monoclinic HfO₂ [P2₁/c, #14], Ti replacing Hf adjacent to Si replacing Hf (Ti_Hf–Si_Hf), charge +1, spin 1/2, about C1 symmetry, nucleus: Hf with 7 O at 2.01 to 2.35 Å, 2.35 Å from the atom with the most spin / HSE (remark: a lower, rearranged state exists; the isotropic part lacks core polarization) / isotropic component of the ¹⁷⁷Hf hyperfine tensor: -22.2 MHz / axial part (A∥ − A_iso)/2 of the ¹⁷⁷Hf hyperfine tensor: -0.97 MHz
ordered Hf₀.₅Zr₀.₅O₂ [Pc, #7], interstitial H atom adjacent to Al replacing Zr (Hᵢ–Al_Zr), polar orthorhombic phase, Hf and Zr in alternate (001) planes, charge -1, spin 1/2, about C1 symmetry, nucleus: Hf with 7 O at 2.06 to 2.24 Å, 3.45 Å from the atom with the most spin / r²SCAN on HSE06 geometries (remark: hardly checked against measurements for such a metal; this charge is never the stable one; the isotropic part lacks core polarization) / isotropic component of the ¹⁷⁷Hf hyperfine tensor: 26.9 MHz / axial part (A∥ − A_iso)/2 of the ¹⁷⁷Hf hyperfine tensor: -0.75 MHz
hafnon (HfO₄Si), N replacing O adjacent to F replacing O (N_O–F_O), charge +1, spin 1/2, about Cs symmetry, nucleus: Hf with 6 O at 2.03 to 2.23 Å, 1 N at 2.28 Å and 1 F at 2.31 Å, 2.28 Å from the atom with the most spin / PBEsol on HSE06 geometries (remark: the isotropic part lacks core polarization) / isotropic component of the ¹⁷⁷Hf hyperfine tensor: -14.3 MHz / axial part (A∥ − A_iso)/2 of the ¹⁷⁷Hf hyperfine tensor: -0.62 MHz